Calculated properties

Formula & Space group & Theory & G [GPa] & Young's modulus [GPa] \\
\hline
Rh2B & P63/mmc & r²SCAN & 89 & 240 \\